Simulation summary

r2SCAN predicts that interstitial C near the interface of SiO2 on 4H-SiC(1-100) (0.6 Å into the amorphous SiO2 from interface 2, bonded to 1 O + 1 Si at charge +2, bonded to 3 Si at charge -2) (remark: one site in one model; includes a wider rearrangement of the stack; the same calculation in HSE06 missed its lab check) has a spacing of the (q/q−1) and (q+1/q) charge transition levels, U_eff = ε(q/q−1) − ε(q+1/q), at q = 0 of 2.01 eV.